Computed values

GePdTi(10-10) surface (P-62m, hexagonal) was studied in DFT-r2SCAN, where its surface energy γ equals 1.79 J/m².

H4HfV2 (I41/a, tetragonal) was studied in DFT-r2SCAN, where its density equals 8.33 g cm⁻³, its cohesive energy (E_coh) equals 3.93 eV/atom and its DOS at E_F equals 0.44 per eV per atom.

Within DFT-r2SCAN, C2Mn3 (R-3c, rhombohedral) is found to have a density of 6.57 g cm⁻³, an energy above the convex hull of competing phases of 61 meV/atom, a cohesive energy (E_coh) of 4.99 eV/atom and a DOS at E_F of 0.24 per eV per atom.

Within r2SCAN+rVV10, Sn2SeS (P21/m) is found to have a net magnetization of 0.00 μ_B/atom.